DFT results

formula	case	functional	remark	thermochemical threshold energy at 0 K [eV]
reaction YI2(g) + e⁻ → YI⁺(g) + I⁻(g) + e⁻	-	CCSD(T)//ωB97X-D3(BJ)	not checked against measurements	7.01
the gas-phase dissociative ionization e⁻ + Cu(CO)2 → Cu(CO)⁺ + CO + 2 e⁻	-	PBE0-D3(BJ)//ωB97X-D3(BJ)	not checked against measurements	8.03
the gas-phase dissociative electron attachment e⁻ + IrHCl2 → IrHCl + Cl⁻	-	PBE0-D3(BJ)//ωB97X-D3(BJ)	not checked against measurements	0.34
the gas-phase dissociative ionization e⁻ + RhF2Cl → RhFCl⁺ + F + 2 e⁻	-	PBE0-D3(BJ)//ωB97X-D3(BJ)	not checked against measurements; a ground state's spin is unsure	13.31
the gas-phase dissociative electron attachment e⁻ + GeMe3(iPr) → GeMe3 + iPr⁻	-	r2SCAN-D4//ωB97X-D3(BJ)	not checked against measurements	3.24
gas-phase dissociative electron attachment e⁻ + GaCpCl2 → GaCpCl + Cl⁻	-	PBE0-D3(BJ)//ωB97X-D3(BJ)	not checked against measurements	0.57
ion-pair production in the gas phase (e + ScH2(NH2) → ScH2⁺ + NH2⁻ + e)	-	PBE0-D3(BJ)//ωB97X-D3(BJ)	not checked against measurements; a ground state's spin is unsure	10.46
dissociative electron attachment to gas-phase SiOClBr yielding Br⁻ and SiOCl	-	B2GP-PLYP-D3(BJ)//ωB97X-D3(BJ)	not checked against measurements	0.33
gas-phase ion-pair formation e⁻ + SbH2(vinyl) → SbH(vinyl)⁺ + H⁻ + e⁻	-	B2GP-PLYP-D3(BJ)//ωB97X-D3(BJ)	not checked against measurements	9.85
polar dissociation of an isolated Si(SiH3)F3 molecule to SiF3⁻ and SiH3⁺ by electron impact	-	PBE0-D3(BJ)//ωB97X-D3(BJ)	not checked against measurements	9.36
gas-phase EI fragmentation CHF2CHF2 + e⁻ → [CHF2CHF]⁺ + F + 2e⁻	parent molecule: 1,1,2,2-tetrafluoroethane	B2GP-PLYP-D3(BJ)//ωB97X-D3(BJ)	this method's mean absolute error is over its lab check's limit	14.27
SF4Cl + F⁺ + 2e⁻ channel in the electron ionization of gas-phase SF5Cl	-	ωB97M-V//ωB97X-D3(BJ)	not checked against measurements	21.36
dissociative ionization of gaseous CF3CHO by electron impact to give CF3 + HCO⁺ + 2 e⁻	parent molecule: trifluoroacetaldehyde	PBE0-D3(BJ)//ωB97X-D3(BJ)	-	11.78
SiBrI2 + Cl⁺ + 2e⁻ channel in the electron ionization of gas-phase SiClBrI2	-	r2SCAN-D4//ωB97X-D3(BJ)	not checked against measurements	17.24
the gas-phase dissociative electron attachment e⁻ + ZnH(SH) → ZnH⁻ + SH	-	ωB97M-V//ωB97X-D3(BJ)	not checked against measurements	2.86
gas-phase dissociative electron attachment e⁻ + Sn(NMe2)3 → Sn(NMe2)2 + NMe2⁻	-	PBE0-D3(BJ)//ωB97X-D3(BJ)	not checked against measurements	0.41
CF2I + F⁺ + 2e⁻ channel in the electron ionization of gas-phase CF3I	-	r2SCAN-D4//ωB97X-D3(BJ)	-	22.50
dissociative electron attachment to gas-phase VO(NH2) yielding O⁻ and V(NH2)	-	B2GP-PLYP-D3(BJ)//ωB97X-D3(BJ)	not checked against measurements	5.12
gas-phase dissociative ionization e⁻ + PH2(OMe) → PH(OMe) + H⁺ + 2 e⁻	-	PBE0-D3(BJ)//ωB97X-D3(BJ)	not checked against measurements	16.80
the gas-phase dissociative ionization e⁻ + CH2FCF3 → CF3 + CH2F⁺ + 2 e⁻	parent molecule: 1,1,1,2-tetrafluoroethane	ωB97M-V//ωB97X-D3(BJ)	-	13.15
gas-phase ion-pair formation e⁻ + SiMe(NC4H8) → SiMe⁻ + NC4H8⁺ (rearranged) + e⁻	ligand: pyrrolidino	PBE0-D3(BJ)//ωB97X-D3(BJ)	not checked against measurements	8.22
gas-phase dissociative ionization e⁻ + AlMe2(OPh) → AlMe2⁺ + OPh + 2 e⁻	-	r2SCAN-D4//ωB97X-D3(BJ)	not checked against measurements	10.38
gas-phase EI fragmentation RuClBr2 + e⁻ → [RuClBr]⁺ + Br + 2e⁻	-	CCSD(T)//ωB97X-D3(BJ)	not checked against measurements	11.47
gas-phase dissociative ionization e⁻ + Si(NH2)(OMe) → Si(NH2) + OCH3⁺ (rearranged) + 2 e⁻	-	B2GP-PLYP-D3(BJ)//ωB97X-D3(BJ)	not checked against measurements	11.77
fragmentation of gaseous Bi(NH2)3 into Bi(NH2)2 and NH2⁻ upon electron capture	-	B2GP-PLYP-D3(BJ)//ωB97X-D3(BJ)	not checked against measurements	1.82
dipolar dissociation (DD) channel e + WH6 → H⁻ + [WH5]⁺ + e (gas phase, rearranged cation)	-	CCSD(T)//ωB97X-D3(BJ)	not checked against measurements	10.58
the gas-phase dissociative ionization e⁻ + SnCl2(SMe2) → SnCl(SMe2)⁺ + Cl + 2 e⁻	-	B2GP-PLYP-D3(BJ)//ωB97X-D3(BJ)	not checked against measurements	10.15
the gas-phase dissociative ionization e⁻ + POF3 → PF3 + O⁺ + 2 e⁻	-	CCSD(T)//ωB97X-D3(BJ)	not checked against measurements	19.09
SiH2Cl + I⁺ + 2e⁻ channel in the electron ionization of gas-phase SiH2ClI	-	PBE0-D3(BJ)//ωB97X-D3(BJ)	not checked against measurements	13.50
gas-phase ion-pair formation e⁻ + Hf(MeCp)2(OMe) → Hf(MeCp)2⁺ + OCH3⁻ + e⁻	-	r2SCAN-D4//ωB97X-D3(BJ)	not checked against measurements	8.74
the gas-phase dissociative ionization e⁻ + Ir(SiH3)(CO)2 → Ir(CO)2⁺ + SiH3 + 2 e⁻	-	CCSD(T)//ωB97X-D3(BJ)	not checked against measurements; a ground state's spin is unsure	11.35
gas-phase dissociative ionization e⁻ + SiF3(NEtMe) → SiF3 + NEtMe⁺ (rearranged) + 2 e⁻	-	PBE0-D3(BJ)//ωB97X-D3(BJ)	not checked against measurements	9.57